At the HSE06 level, Zn on Hf's site near the interface of amorphous HfO2 on amorphous InGa3Zn2O8 (2.5 Å into the amorphous HfO2 from interface 2, at a site bonded to 6 O) (remark: one site in one model; a metastable level; includes a wider rearrangement of the stack; involves a charge at which the stack's own anions bond to each other; not converged with the cell's size; this method missed its lab check) shows a 0/-1 CTL referenced to the VBM of amorphous InGa₃Zn₂O₈ of 2.38 eV, a conduction band minimum of amorphous InGa₃Zn₂O₈ minus the (0/-1) charge transition level of 0.48 eV, a 0/-1 CTL referenced to the VBM of amorphous HfO₂ of 2.29 eV and a conduction band minimum of amorphous HfO₂ minus the (0/-1) charge transition level of 3.26 eV.
At the HISS level, interstitial O atom in the vicinity of the a-Al₂O₃/a-InGa₃Zn₂O₈ interface (in a-InGa₃Zn₂O₈, 4.4 Å from interface 1, nearest neighbours 1 In + 2 O (q = +2) and 1 Ga + 1 In + 1 Zn (q = -2)) (remark: one site in one model; the defect moves or rebonds away from this site; its depth differs with its charge; the same calculation in HSE06 missed its lab check) shows a 0/-2 CTL referenced to the VBM of amorphous InGa₃Zn₂O₈ of 2.22 eV.